compound & system & theory & remark & result \\
\hline
Si(100)-(2×1), with one Cl on each dimer atom & one impact of a neutral 35 eV Ar atom, incident along the normal, aimed at a point 0.1 Å from the highest Si atom, on a line that passes 0.75 Å from Cl 1.9 Å above the top and 0.10 Å from Si at the top, slab at 0 K, depths below the host's highest atom, negative above it & r2SCAN molecular dynamics & one trajectory, not a mean & depth of the projectile (at 1 fs) -5.51 Å; depth of the projectile (at 6 fs) -4.86 Å; depth of the projectile (at 11 fs) -4.21 Å; depth of the projectile (at 16.2 fs) -3.57 Å; depth of the projectile (at 21.1 fs) -3.07 Å; depth of the projectile (at 22.6 fs) -2.95 Å \\
clean (-111) surface of monoclinic HfO2 & one impact of a neutral 25 eV H atom, normally incident, aimed 0.80 Å from O at depth 1.2 Å and 1.59 Å from Hf at depth 1.2 Å, substrate temperature 0 K, depths relative to the highest substrate atom, negative above it & r2SCAN molecular dynamics & the slab is thin for this impact; one trajectory, not a mean & depth of the projectile (at 0.1 fs) -2.16 Å; depth of the projectile (at 1 fs) -1.53 Å; depth of the projectile (at 1.9 fs) -0.90 Å; depth of the projectile (at 2.9 fs) -0.27 Å; depth of the projectile (at 3.8 fs) 0.36 Å; depth of the projectile (at 4.7 fs) 0.99 Å \\
pristine platinum (111) surface & one impact of a neutral 14.3 eV Xe atom, impact at 45° to the surface normal on a slab at 0 K, incoming line at perpendicular distances of 0.44 and 1.89 Å from two uppermost Pt atoms, depth positive below the highest host atom and negative above & r2SCAN molecular dynamics & one trajectory, not a mean & depth of the projectile (at 1.3 fs) -4.19 Å; depth of the projectile (at 16.5 fs) -3.69 Å; depth of the projectile (at 30.6 fs) -3.23 Å; depth of the projectile (at 44.8 fs) -2.77 Å; depth of the projectile (at 59.1 fs) -2.32 Å; depth of the projectile (at 74 fs) -1.90 Å \\
pristine tungsten (100) surface & one impact of a neutral 8 eV He atom, incident at 90° to the surface plane, undeflected path 1.18 Å from one W and 1.79 Å from a second, both in the topmost layer, target temperature 0 K, depth increasing inward from the highest host atom & r2SCAN molecular dynamics & one trajectory, not a mean & depth of the projectile (at 0.7 fs) -3.27 Å; depth of the projectile (at 4 fs) -2.62 Å; depth of the projectile (at 7.4 fs) -1.97 Å; depth of the projectile (at 10.8 fs) -1.33 Å; depth of the projectile (at 14.9 fs) -0.70 Å; depth of the projectile (at 20.1 fs) -0.35 Å \\